Calculated properties

AlBN2, (11-20)-oriented film, roughly 7 Å in thickness, a {110} face of the cubic parent, outermost aluminum substituted with arsenic / DFT (PBEsol) / mean distance to the nearest neighbour 1.612 Å / height between the outermost atoms 6.337 Å / distance from a replaced site to the nearest atom of the rest of the film 1.909 Å
HfTiZr2O8 in I-42m, point defect Nb_{Hf}, 1/5 substitution / HSEsol / calculated widest gap near the Fermi level 2.780 eV / calculated gap between filled and empty levels 2.284 eV / net spin moment of the cell 1 μB / largest spin moment on one atom 0.546 μB
CaZnF4 in I41/a, (001) surface, 11.2 Å film / HSE06@PBE / calculated band gap 7.3 eV
osmium(VI) oxide (OsO3) in Pm-3m, point defect Cl_{O}, 1/24 substitution / DFT-LDA (remark: doubtful) / density of states within about 0.4 eV of the Fermi level 0.437 states/eV per atom
WMoS3Te in P3m1 / PBE+D3(BJ) / lattice constant a 3.227 Å / lattice constant c 12.50 Å
Cd3Hg3SSe5 in P3m1 / PBE0 / calculated widest gap near the Fermi level 1.223 eV / calculated gap between filled and empty levels 1.223 eV
ThCo2As2 in P4/nmm / DFT (r2SCAN) / density of states within about 0.2 eV of the Fermi level 0.354 states/eV per atom / spin polarisation near the Fermi level 6.46 % / largest spin moment on one atom 0.960 μB
MgMn6Sn5Ge in P6mm / PET-OMat-S (machine-learned potential) / shear modulus (Hill average) 49.97 GPa / Young's modulus (Hill average) 124.8 GPa / highest zone-centre vibration of the computed cell 258.5 cm⁻¹ / energy of mixing from MgMn6Sn6 and MgMn6Ge6 in the P6/mmm structure 33.59 meV/atom / Poisson's ratio (Hill average) 0.249 / longitudinal speed of sound in a polycrystal 4.438 km/s